Relaxed structures from a DFT study of La on Al's site next to a vacancy of O in Al2O3 (R-3c)

They can include metastable forms and reference structures, such as a clean host or a free molecule. Learned potentials proposed many of the starting structures, and made any amorphous part.

A periodic cell (Al75LaO113, charge -2), relaxed in HSE06:
189
Lattice="4.7596 10.9917 -4.3321 7.1393 -9.6178 -4.3321 -11.8989 -1.374 -4.3321" pbc="T T T"
Al 0.004 -0.004 -11.054
Al -0.021 -2.753 -10.591
Al -2.372 1.4 -10.573
Al 2.391 1.352 -10.584
O 1.643 -2.855 -9.758
O 1.649 2.849 -9.763
O -3.101 -5.386 -9.745
O -0.922 -4.132 -9.735
O -3.111 -2.861 -9.738
O -0.713 -1.277 -9.721
O 4.044 -1.269 -9.736
O -3.305 0.01 -9.735
O 1.463 -0.009 -9.742
O 6.215 0.013 -9.739
O -0.72 1.258 -9.733
O 4.042 1.267 -9.728
O -3.13 2.865 -9.694
O -0.926 4.151 -9.702
O -3.128 5.38 -9.725
Al -0.004 -5.499 -8.905
Al -4.755 -5.442 -8.885
Al -2.377 -1.373 -8.904
Al 2.387 -1.374 -8.906
Al 7.099 -1.39 -8.903
Al -4.77 2.751 -8.898
Al -0.002 2.753 -8.911
Al 4.764 2.754 -8.909
Al -2.334 6.84 -8.903
Al -4.935 -8.192 -8.575
Al -2.368 -4.122 -8.423
Al 2.359 -4.11 -8.423
Al -4.75 0.004 -8.423
Al 0.002 -0.004 -8.416
Al 4.761 0.014 -8.421
Al 9.484 -0.04 -8.413
Al -2.39 4.107 -8.405
Al 2.383 4.115 -8.436
Al -4.681 8.245 -8.423
O -3.811 -9.676 -7.618
O -4.059 -6.754 -7.587
O 0.735 -6.746 -7.577
O -1.464 -5.508 -7.582
O 3.261 -5.459 -7.585
O -4.016 -4.225 -7.58
O 0.709 -4.231 -7.593
O 5.469 -4.198 -7.602
O -6.382 -2.629 -7.593
O -1.65 -2.639 -7.583
O 3.107 -2.627 -7.593
O 7.851 -2.646 -7.565
O -3.83 -1.375 -7.586
O 0.928 -1.38 -7.593
O 5.674 -1.364 -7.582
O -6.389 -0.105 -7.582
O -1.652 -0.113 -7.587
O 3.118 -0.109 -7.602
O 7.849 -0.118 -7.571
O -4.037 1.49 -7.587
O 0.731 1.487 -7.599
O 5.502 1.493 -7.58
O -6.218 2.747 -7.58
O -1.456 2.744 -7.582
O 3.314 2.741 -7.601
O 8.063 2.764 -7.576
O -4.044 4.021 -7.571
O 0.732 4.006 -7.597
O 5.487 4.014 -7.58
O -6.417 5.597 -7.583
O -1.655 5.6 -7.575
O 3.104 5.59 -7.583
O 0.917 6.848 -7.595
O -3.825 6.864 -7.571
O -6.406 8.133 -7.611
O -1.626 8.123 -7.562
O -1.6 -8.358 -7.549
O -6.232 -5.443 -7.528
O 10.426 -1.416 -7.533
O 10.239 1.398 -7.493
O -3.965 9.723 -7.515
O -6.467 -8.266 -7.423
Al -2.407 -6.886 -6.76
Al 2.379 1.368 -6.762
Al -7.17 -6.811 -6.689
Al 2.384 -6.846 -6.734
Al 9.506 -2.779 -6.727
Al -4.745 -2.746 -6.734
Al 0 -2.744 -6.737
Al 4.756 -2.737 -6.733
Al -7.13 1.368 -6.732
Al -2.383 1.375 -6.74
Al 7.153 1.386 -6.737
Al -4.769 5.503 -6.737
Al 0.002 5.482 -6.742
Al 4.749 5.494 -6.737
Al -2.338 9.62 -6.717
Al -4.758 -5.51 -6.258
Al -0.014 -5.496 -6.257
Al 4.766 -5.471 -6.263
Al -2.367 -1.367 -6.252
Al 2.378 -1.378 -6.265
Al 7.142 -1.364 -6.256
Al 0.007 2.733 -6.261
Al 4.767 2.747 -6.267
Al -4.763 2.756 -6.264
Al -2.383 6.872 -6.26
Al 2.362 6.874 -6.251
Al 7.12 6.888 -6.259
Al 2.407 -9.603 -6.25
Al -7.129 -1.396 -6.249
Al -9.542 2.702 -6.244
O 1.463 -2.776 -5.457
O -3.135 0.119 -5.453
O 1.679 0.107 -5.481
O -3.129 2.646 -5.452
O 1.693 2.667 -5.489
O 4.039 -9.732 -5.413
O 1.652 -8.123 -5.413
O -0.924 -6.872 -5.416
O 3.786 -6.804 -5.413
O -3.103 -5.618 -5.424
O 1.622 -5.594 -5.406
O 6.351 -5.42 -5.385
O -5.448 -4.018 -5.403
O -0.735 -4.018 -5.422
O 4.017 -3.984 -5.419
O -7.941 -2.833 -5.432
O -3.291 -2.746 -5.418
O 6.213 -2.702 -5.402
O -9.823 -1.495 -5.369
O -5.472 -1.49 -5.415
O -0.716 -1.495 -5.436
O 4.033 -1.476 -5.423
O -7.779 0.129 -5.397
O 6.42 0.124 -5.418
O -10.36 1.34 -5.358
O -5.658 1.392 -5.407
O -0.934 1.371 -5.439
O 3.866 1.371 -5.433
O -7.858 2.636 -5.415
O 6.411 2.644 -5.419
O -5.5 4.241 -5.42
O -0.73 4.236 -5.436
O 4.036 4.218 -5.417
O -3.321 5.507 -5.427
O 1.451 5.491 -5.419
O 6.211 5.499 -5.41
O -0.75 6.742 -5.412
O 4.019 6.71 -5.408
O 1.533 8.297 -5.433
O 6.406 8.369 -5.415
O 3.632 9.332 -5.393
Al -2.378 -4.131 -4.573
Al 2.375 -4.114 -4.576
Al -4.751 -0.002 -4.573
Al 4.782 -0.003 -4.571
Al -2.413 4.141 -4.608
Al 2.378 4.118 -4.58
Al 4.749 8.201 -4.568
Al 4.792 -8.123 -4.533
Al -9.402 0.041 -4.516
Al 0.035 -0.012 -4.504
Al 2.438 1.37 -4.15
Al 2.374 -6.851 -4.089
Al -4.749 -2.753 -4.091
Al 0.003 -2.743 -4.098
Al 4.757 -2.737 -4.086
Al -7.094 1.388 -4.087
Al -2.384 1.37 -4.112
Al -0.014 5.5 -4.096
Al 4.747 5.478 -4.092
O 0.816 1.327 -3.483
O -1.541 -0.051 -3.361
O -1.747 2.949 -3.368
O -1.668 -2.893 -3.27
O 3.11 -2.861 -3.253
O -4.041 -1.266 -3.257
O 0.804 -1.318 -3.347
O 3.352 -0.004 -3.276
O -4.031 1.277 -3.25
O 3.13 2.856 -3.262
O 0.918 4.126 -3.271
O 3.087 -5.364 -3.235
O 0.909 -4.124 -3.246
O -6.193 0.008 -3.238
O 3.102 5.366 -3.247
Al -0.084 2.717 -2.614
Al -2.39 -1.397 -2.428
Al 2.378 -1.359 -2.436
La -0.074 0.348 -1.395

A periodic cell (Al75LaO113, charge -1, net moment 1 μB), relaxed in HSE06:
189
Lattice="4.7596 10.9917 -4.3321 7.1393 -9.6178 -4.3321 -11.8989 -1.374 -4.3321" pbc="T T T"
Al -0.003 -0.002 -11.068
Al -0.009 -2.741 -10.583
Al -2.379 1.367 -10.59
Al 2.384 1.361 -10.588
O -3.11 -5.395 -9.761
O -0.914 -4.146 -9.78
O -3.098 -2.867 -9.764
O 1.649 -2.854 -9.753
O -0.728 -1.252 -9.762
O 4.041 -1.254 -9.759
O -3.314 0.01 -9.784
O 1.466 -0.003 -9.754
O 6.233 0.001 -9.769
O -0.712 1.278 -9.783
O 4.038 1.261 -9.752
O -3.113 2.857 -9.755
O -0.932 4.109 -9.751
O 1.654 2.83 -9.74
O -3.127 5.369 -9.743
Al -4.759 -5.513 -8.918
Al 0 -5.49 -8.907
Al 2.388 -1.369 -8.909
Al 7.138 -1.379 -8.906
Al -0.004 2.739 -8.908
Al 4.754 2.747 -8.905
Al -4.766 2.759 -8.905
Al -2.409 6.857 -8.903
Al -2.387 -1.355 -8.833
Al -4.778 0.023 -8.462
Al -4.759 -8.258 -8.422
Al -2.374 -4.126 -8.441
Al 2.384 -4.115 -8.428
Al -0.009 -0.002 -8.43
Al 4.765 0.004 -8.431
Al 9.521 0 -8.413
Al -2.386 4.119 -8.424
Al 2.37 4.096 -8.417
Al -4.763 8.251 -8.421
O -1.571 -2.688 -7.675
O -3.942 -1.384 -7.747
O -1.649 -0.033 -7.666
O -3.832 -9.63 -7.591
O -6.414 -8.362 -7.592
O -1.66 -8.358 -7.577
O -4.037 -6.788 -7.583
O 0.713 -6.748 -7.572
O -6.228 -5.518 -7.597
O -1.468 -5.503 -7.578
O 3.301 -5.476 -7.565
O -4.049 -4.297 -7.631
O 0.74 -4.246 -7.589
O 5.498 -4.233 -7.576
O -6.44 -2.643 -7.602
O 3.13 -2.633 -7.598
O 7.873 -2.633 -7.58
O 0.96 -1.374 -7.604
O 5.687 -1.371 -7.595
O 10.445 -1.374 -7.589
O -6.42 -0.098 -7.589
O 3.126 -0.109 -7.585
O 7.868 -0.112 -7.595
O -4.051 1.519 -7.605
O 0.735 1.475 -7.578
O 5.49 1.494 -7.597
O 10.248 1.489 -7.592
O 3.303 2.741 -7.579
O 8.058 2.747 -7.595
O -6.228 2.762 -7.582
O -1.456 2.755 -7.588
O -4.044 4.029 -7.595
O 0.726 3.984 -7.566
O 5.479 4.014 -7.579
O -6.411 5.614 -7.588
O -1.667 5.589 -7.56
O 3.095 5.598 -7.575
O -3.839 6.879 -7.584
O -6.41 8.134 -7.584
O -1.634 8.117 -7.592
O -4.02 9.729 -7.581
O 0.886 6.788 -7.445
Al -4.793 -2.796 -6.846
Al 0.044 -2.751 -6.77
Al -2.389 1.377 -6.774
Al 7.142 1.373 -6.751
Al -2.363 9.606 -6.75
Al -7.143 -6.881 -6.738
Al -2.394 -6.88 -6.732
Al 2.36 -6.841 -6.72
Al 4.771 -2.742 -6.745
Al 9.523 -2.747 -6.738
Al -7.139 1.389 -6.737
Al 2.388 1.364 -6.738
Al -0.027 5.442 -6.691
Al -4.764 5.507 -6.74
Al 4.75 5.497 -6.736
Al -4.774 -5.511 -6.264
Al -0.025 -5.482 -6.251
Al 4.763 -5.501 -6.257
Al -7.119 -1.361 -6.259
Al 2.389 -1.39 -6.256
Al 7.151 -1.365 -6.255
Al -9.527 2.747 -6.257
Al -0.002 2.724 -6.259
Al -4.746 2.767 -6.254
Al 4.761 2.753 -6.263
Al -2.37 6.875 -6.261
Al 7.135 6.867 -6.256
Al 2.387 -9.595 -6.25
Al 2.36 6.857 -6.234
La -2.577 -1.596 -5.722
O 6.373 0.125 -5.471
O 4.034 -9.728 -5.421
O 1.641 -8.129 -5.4
O 6.409 -8.144 -5.429
O -0.929 -6.873 -5.41
O 3.835 -6.861 -5.406
O -3.138 -5.684 -5.405
O 1.639 -5.618 -5.408
O 6.414 -5.622 -5.419
O -5.576 -4.075 -5.438
O -0.746 -3.99 -5.415
O 4.056 -4.021 -5.412
O 1.56 -2.823 -5.436
O -8.058 -2.737 -5.414
O 6.22 -2.748 -5.425
O -10.238 -1.482 -5.403
O -5.458 -1.453 -5.426
O -0.368 -1.503 -5.395
O 4.038 -1.491 -5.423
O -7.869 0.117 -5.412
O 1.704 0.127 -5.409
O -3.305 0.457 -5.378
O -10.442 1.364 -5.416
O -5.737 1.429 -5.404
O -0.932 1.362 -5.418
O 3.85 1.386 -5.416
O -7.893 2.646 -5.408
O 1.652 2.631 -5.408
O 6.403 2.651 -5.427
O -3.095 2.766 -5.43
O -5.489 4.246 -5.417
O -0.716 4.222 -5.399
O 4.027 4.233 -5.417
O -3.307 5.527 -5.411
O 1.463 5.476 -5.37
O 6.207 5.497 -5.418
O -0.744 6.744 -5.382
O 4.025 6.758 -5.414
O 1.653 8.361 -5.41
O 6.418 8.354 -5.406
O 3.84 9.63 -5.405
Al 4.759 -8.241 -4.573
Al 2.413 -4.153 -4.573
Al -9.518 -0.002 -4.57
Al 0.06 0.028 -4.562
Al 4.759 0 -4.586
Al 2.384 4.113 -4.563
Al -2.375 4.171 -4.571
Al 4.762 8.245 -4.57
Al -2.485 -4.184 -4.531
Al -4.853 0.069 -4.536
Al 2.371 -6.88 -4.087
Al -4.721 -2.891 -4.143
Al 0.065 -2.757 -4.085
Al 4.754 -2.764 -4.103
Al -7.172 1.404 -4.09
Al -2.419 1.443 -4.094
Al 2.404 1.378 -4.093
Al 0.017 5.495 -4.071
Al 4.755 5.501 -4.09
O 3.107 -5.395 -3.25
O -3.991 -1.253 -3.316
O -1.471 -0.011 -3.302
O 3.107 5.38 -3.251
O 0.935 -4.135 -3.241
O 3.121 -2.871 -3.237
O -1.609 -2.825 -3.226
O 0.768 -1.256 -3.201
O -6.231 0.019 -3.243
O 3.313 0.006 -3.246
O -4.059 1.301 -3.191
O 0.74 1.263 -3.249
O -1.65 2.871 -3.239
O 3.11 2.862 -3.246
O 0.922 4.11 -3.235
Al -2.372 -1.371 -2.383
Al 2.408 -1.373 -2.394
Al 0 2.741 -2.402
Al 0.019 -0.014 -1.924

A periodic cell (Al75LaO113, charge +1, net moment 1 μB), relaxed in HSE06:
189
Lattice="4.7596 10.9917 -4.3321 7.1393 -9.6178 -4.3321 -11.8989 -1.374 -4.3321" pbc="T T T"
Al -0.005 0 -11.066
Al -0.006 -2.742 -10.586
Al -2.386 1.361 -10.582
Al 2.373 1.366 -10.585
O -0.916 -4.143 -9.775
O -3.099 -2.866 -9.751
O 1.65 -2.858 -9.756
O -0.73 -1.258 -9.752
O 1.458 0.001 -9.752
O 6.237 0.001 -9.776
O -0.725 1.27 -9.767
O -3.108 2.86 -9.754
O -0.923 4.124 -9.75
O -3.108 5.381 -9.756
O -3.116 -5.384 -9.739
O 4.037 -1.252 -9.749
O -3.314 -0.012 -9.746
O 4.036 1.265 -9.749
O 1.648 2.847 -9.741
Al -4.765 -5.508 -8.912
Al 0.007 -5.496 -8.918
Al 2.382 -1.37 -8.913
Al 7.136 -1.375 -8.903
Al -4.761 2.748 -8.906
Al -0.012 2.739 -8.907
Al 4.758 2.746 -8.894
Al -2.416 6.855 -8.907
Al -2.374 -1.376 -8.839
Al -4.759 -8.248 -8.419
Al -2.361 -4.131 -8.446
Al 2.391 -4.122 -8.435
Al -4.772 -0.002 -8.44
Al -0.012 0.001 -8.425
Al 4.759 0.001 -8.417
Al 9.521 0 -8.409
Al -2.385 4.122 -8.429
Al 2.37 4.053 -8.413
Al -4.768 8.251 -8.414
O -3.939 -1.452 -7.653
O -3.839 -9.618 -7.583
O -6.41 -8.359 -7.589
O -1.657 -8.358 -7.573
O -4.031 -6.753 -7.577
O 0.72 -6.76 -7.575
O -6.21 -5.487 -7.581
O -1.459 -5.505 -7.578
O 3.306 -5.487 -7.571
O 0.745 -4.257 -7.592
O 5.498 -4.23 -7.584
O -1.574 -2.693 -7.646
O -6.509 -2.648 -7.618
O 3.124 -2.638 -7.6
O 7.873 -2.634 -7.587
O 0.958 -1.374 -7.605
O 5.69 -1.375 -7.595
O 10.441 -1.374 -7.594
O -6.415 -0.118 -7.568
O -1.66 -0.067 -7.625
O 3.12 -0.111 -7.582
O 7.869 -0.115 -7.593
O -4.046 1.502 -7.599
O 0.731 1.482 -7.577
O 5.493 1.484 -7.589
O 10.246 1.485 -7.592
O 3.308 2.73 -7.574
O 8.063 2.737 -7.585
O -6.221 2.756 -7.58
O -1.454 2.762 -7.59
O -4.036 4.024 -7.596
O 0.728 3.999 -7.574
O 5.487 4.005 -7.572
O -6.415 5.612 -7.591
O -1.651 5.616 -7.591
O 0.923 6.84 -7.559
O -3.842 6.874 -7.586
O -6.418 8.135 -7.587
O -1.682 8.133 -7.574
O -4.031 9.732 -7.575
O -4.012 -4.217 -7.539
O 3.108 5.564 -7.545
Al -4.932 -2.789 -6.888
Al 0.073 -2.761 -6.795
Al 4.766 -2.745 -6.757
Al -2.385 1.393 -6.779
Al -7.134 -6.879 -6.743
Al -2.379 -6.878 -6.737
Al 2.37 -6.847 -6.725
Al 9.523 -2.742 -6.741
Al -7.139 1.392 -6.738
Al 2.384 1.362 -6.734
Al 7.139 1.366 -6.739
Al -4.768 5.5 -6.746
Al -0.017 5.465 -6.719
Al 4.775 5.484 -6.718
Al -2.394 9.626 -6.723
Al -4.754 -5.511 -6.255
Al -0.011 -5.501 -6.267
Al 4.764 -5.507 -6.261
Al 2.391 -1.385 -6.265
Al 7.151 -1.372 -6.255
Al -7.164 -1.347 -6.267
Al 0 2.736 -6.257
Al 4.766 2.748 -6.252
Al -9.528 2.752 -6.252
Al -4.748 2.763 -6.258
Al -2.388 6.873 -6.251
Al 7.14 6.868 -6.259
Al 2.37 -9.579 -6.226
Al 2.364 6.85 -6.203
La -2.495 -1.583 -5.706
O 4.029 -9.74 -5.437
O 1.638 -8.127 -5.397
O 6.406 -8.149 -5.434
O -0.93 -6.87 -5.402
O 3.833 -6.871 -5.41
O -3.115 -5.644 -5.398
O 1.638 -5.622 -5.411
O 6.412 -5.617 -5.412
O -5.484 -3.999 -5.427
O -0.762 -3.991 -5.422
O 4.053 -4.027 -5.416
O 1.542 -2.824 -5.439
O -8.047 -2.738 -5.415
O 6.226 -2.745 -5.409
O -10.237 -1.484 -5.399
O -5.406 -1.523 -5.447
O -0.366 -1.481 -5.405
O 4.032 -1.497 -5.434
O -7.866 0.113 -5.401
O 1.706 0.129 -5.408
O 6.384 0.109 -5.44
O -3.285 0.406 -5.395
O -10.445 1.37 -5.41
O -5.728 1.411 -5.408
O -0.931 1.365 -5.42
O 3.849 1.388 -5.41
O -7.888 2.642 -5.41
O 1.652 2.636 -5.408
O 6.408 2.635 -5.416
O -3.096 2.737 -5.427
O -5.486 4.24 -5.421
O -0.719 4.235 -5.413
O 4.033 4.235 -5.407
O -3.303 5.516 -5.418
O 1.454 5.487 -5.399
O 6.214 5.498 -5.416
O -0.728 6.759 -5.422
O 4.026 6.77 -5.431
O 1.651 8.356 -5.436
O 6.422 8.355 -5.409
O 3.833 9.613 -5.435
Al 4.762 -8.244 -4.572
Al 2.409 -4.166 -4.578
Al -9.525 0 -4.563
Al 4.74 -0.002 -4.6
Al 0.078 0.053 -4.555
Al 2.383 4.117 -4.563
Al -2.372 4.162 -4.576
Al 4.767 8.244 -4.57
Al -2.337 -4.296 -4.466
Al -4.843 0.071 -4.541
Al 2.378 -6.885 -4.081
Al 4.726 -2.778 -4.127
Al 0.105 -2.745 -4.097
Al -7.169 1.398 -4.09
Al -2.411 1.443 -4.098
Al 2.403 1.39 -4.088
Al 0.01 5.495 -4.081
Al 4.758 5.495 -4.081
Al -4.845 -2.825 -4.037
O -1.66 -2.832 -3.352
O -3.968 -1.315 -3.382
O 3.112 -5.394 -3.252
O -6.217 -0.007 -3.254
O -1.487 -0.034 -3.337
O 3.102 5.386 -3.253
O 0.925 -4.139 -3.247
O 3.106 -2.874 -3.246
O 0.761 -1.256 -3.204
O 3.296 0.013 -3.242
O -4.055 1.271 -3.2
O 0.735 1.264 -3.245
O -1.647 2.869 -3.242
O 3.111 2.865 -3.241
O 0.923 4.119 -3.239
Al -2.371 -1.374 -2.383
Al 2.401 -1.378 -2.393
Al 0.001 2.746 -2.399
Al 0.025 -0.012 -1.916

A periodic cell (Al75LaO113, charge +3, net moment 1 μB), relaxed in HSE06:
189
Lattice="4.7596 10.9917 -4.3321 7.1393 -9.6178 -4.3321 -11.8989 -1.374 -4.3321" pbc="T T T"
Al 0.025 0.009 -11.047
Al 2.397 1.37 -10.593
Al 0.014 -2.755 -10.507
Al -2.384 1.421 -10.55
O -3.112 -5.363 -9.758
O -0.935 -4.115 -9.761
O 1.656 -2.856 -9.751
O -3.106 -2.848 -9.798
O -0.726 -1.264 -9.779
O -3.3 0.009 -9.776
O 1.454 -0.018 -9.763
O -0.727 1.255 -9.755
O 1.652 2.854 -9.762
O -0.924 4.134 -9.754
O -3.119 5.383 -9.752
O 4.042 -1.259 -9.737
O 6.252 -0.005 -9.75
O 4.043 1.262 -9.737
O -3.116 2.873 -9.726
O 8.892 1.212 -9.621
Al -2.387 -1.366 -9
Al -4.766 -5.477 -8.914
Al 0.005 -5.513 -8.91
Al 2.392 -1.38 -8.901
Al 6.984 -1.405 -8.856
Al 4.781 2.744 -8.913
Al -4.751 2.752 -8.892
Al 0.006 2.761 -8.919
Al -2.375 6.844 -8.915
Al -4.771 -8.202 -8.425
Al -2.381 -4.138 -8.435
Al 2.386 -4.142 -8.407
Al -4.787 0.005 -8.405
Al 0.017 0.016 -8.42
Al 4.721 0.025 -8.408
Al -2.378 4.127 -8.426
Al 2.388 4.097 -8.427
Al -4.684 8.269 -8.431
Al 9.308 0.046 -8.223
O 10.449 -1.33 -7.676
O -6.435 8.112 -7.681
O -3.849 -9.635 -7.616
O -1.652 -8.359 -7.581
O 0.732 -6.771 -7.574
O -4.026 -6.736 -7.583
O -6.212 -5.474 -7.575
O -1.455 -5.498 -7.588
O 3.31 -5.509 -7.581
O 0.725 -4.252 -7.602
O -4.013 -4.198 -7.565
O 5.486 -4.215 -7.592
O -6.436 -2.639 -7.593
O -1.637 -2.636 -7.623
O 3.086 -2.638 -7.585
O 7.873 -2.609 -7.624
O -3.844 -1.403 -7.617
O 0.887 -1.376 -7.573
O 5.635 -1.371 -7.566
O -6.414 -0.116 -7.562
O -1.664 -0.102 -7.627
O 3.082 -0.112 -7.586
O 10.318 1.44 -7.639
O -4.012 1.456 -7.561
O 0.729 1.497 -7.598
O 5.471 1.492 -7.569
O -6.201 2.707 -7.569
O -1.446 2.766 -7.603
O 3.303 2.75 -7.581
O 8.067 2.757 -7.551
O -4.024 3.992 -7.57
O 0.737 4.024 -7.595
O 5.49 4.004 -7.576
O -1.646 5.617 -7.595
O 3.122 5.626 -7.589
O -3.856 6.852 -7.586
O 0.951 6.901 -7.571
O -1.675 8.125 -7.576
O -6.42 -8.349 -7.538
O 7.742 -0.101 -7.504
O -6.408 5.497 -7.489
O -4.01 9.734 -7.549
Al 0.013 -2.789 -6.774
Al -4.823 -2.743 -6.774
Al -2.344 1.411 -6.774
Al -2.376 -6.877 -6.747
Al 2.384 -6.891 -6.732
Al -7.138 -6.846 -6.735
Al 4.729 -2.755 -6.737
Al 9.511 -2.759 -6.748
Al -7.15 1.357 -6.721
Al 2.37 1.382 -6.737
Al 7.085 1.423 -6.695
Al -4.722 5.462 -6.702
Al 0.005 5.498 -6.746
Al 4.776 5.481 -6.74
Al -2.359 9.636 -6.723
Al -2.375 -1.371 -6.481
Al -4.753 -5.502 -6.269
Al 0.007 -5.521 -6.268
Al 4.776 -5.492 -6.258
Al -7.153 -1.374 -6.257
Al 2.366 -1.365 -6.258
Al -9.526 2.744 -6.257
Al 4.734 2.748 -6.258
Al 0.009 2.764 -6.273
Al -2.394 6.874 -6.266
Al 2.401 6.874 -6.298
Al 7.142 6.86 -6.285
Al 2.515 -9.664 -6.235
Al 7.09 -1.347 -6.21
Al -4.761 2.731 -6.248
O 1.436 -2.767 -5.453
O -0.939 1.388 -5.465
O 1.692 -8.163 -5.405
O 6.309 -7.959 -5.38
O -0.919 -6.874 -5.414
O 3.819 -6.848 -5.407
O -3.105 -5.613 -5.423
O 1.644 -5.617 -5.418
O 6.415 -5.552 -5.416
O -5.444 -4.001 -5.411
O -0.725 -4.011 -5.431
O 4.031 -4.007 -5.423
O -8.03 -2.795 -5.432
O 6.214 -2.732 -5.416
O -10.074 -1.504 -5.397
O -5.487 -1.515 -5.435
O 4.012 -1.487 -5.416
O -3.114 -0.034 -5.363
O -7.85 0.116 -5.405
O 1.643 0.12 -5.434
O 6.387 0.134 -5.381
O -10.448 1.377 -5.417
O -5.677 1.372 -5.405
O 3.825 1.383 -5.413
O -7.87 2.637 -5.416
O -3.108 2.614 -5.421
O 6.4 2.649 -5.4
O 1.651 2.654 -5.435
O -5.474 4.219 -5.399
O -0.727 4.243 -5.428
O 4.021 4.246 -5.415
O -3.302 5.494 -5.417
O 1.463 5.521 -5.43
O 6.204 5.505 -5.394
O -0.747 6.753 -5.426
O 4.032 6.791 -5.418
O 6.345 8.352 -5.433
O -3.176 -2.658 -5.3
O -0.856 -1.461 -5.345
O 1.631 8.276 -5.21
Al -2.353 -4.196 -4.594
Al 2.395 -4.142 -4.595
Al -9.5 0.02 -4.575
Al -4.834 -0.005 -4.565
Al 4.729 0.008 -4.57
Al -2.373 4.14 -4.571
Al 2.355 4.126 -4.579
Al 4.705 -8.161 -4.515
Al 0.04 0.077 -4.542
Al 4.925 7.964 -4.389
Al 2.364 -6.862 -4.091
Al -4.83 -2.784 -4.081
Al 0.072 -2.803 -4.126
Al 4.746 -2.749 -4.099
Al -7.138 1.371 -4.075
Al 2.372 1.399 -4.086
Al -2.391 1.461 -4.114
Al 4.75 5.377 -4.07
Al -0.008 5.48 -4.106
Al -2.413 -1.393 -4.006
O -1.531 0.027 -3.412
O 0.933 -4.154 -3.259
O 3.098 -2.869 -3.258
O -4.051 -1.305 -3.281
O 0.781 -1.323 -3.345
O -6.204 -0.007 -3.251
O 3.309 0.015 -3.261
O 0.726 1.295 -3.296
O -1.642 2.887 -3.26
O 0.925 4.137 -3.256
O 3.106 5.394 -3.256
O 3.111 -5.386 -3.248
O -1.589 -2.799 -3.209
O -4.004 1.235 -3.236
O 3.111 2.876 -3.25
Al 2.411 -1.354 -2.454
Al 0.016 2.729 -2.42
La -0.373 -0.443 -1.499
